First-principles data

We ran LC-ωPBE-D3(BJ)/SMD//B3LYP-D4 with no outer waters on [NiCl(H2O)5]⁺ + Cl⁻ ⇌ [NiCl2(H2O)4] + H2O in water (remark: the same calculation in ωB97M-V/SMD missed its lab check; the method's mean absolute error on like measurements is 8.8 log units) and found that its binding constant expressed as log10 K at 25 °C is 5.8.
We ran HSE06 (relaxed in HSE06) on interstitial H in amorphous In-Ga-Zn oxide (In:Ga:Zn = 4:1:1) (mean over sites) (remark: a learned potential made the glass; probably too shallow; leaves out levels buried in the valence band, so may be too shallow) and found that its occupied Kohn-Sham level of H relative to the CBM, charge state -1 is -1.81 eV.
When the gas-phase reaction ZnCl(NHEt) → ZnHCl + HN=CHMe is calculated with ωB97M(2)//PBE0-D3(BJ) (remark: not checked against measurements), the reaction enthalpy at 298 K is 93.1 kJ mol⁻¹.
We ran ωB97M-V//ωB97X-D3(BJ) on gaseous GeCl4(NH3) (name: amminetetrachlorogermanium) and found that its Cl 3p component of the MO emptied upon vertical ionization is 99 % and its root-mean-square radius of the orbital emptied on vertical ionisation is 1.8 angstrom.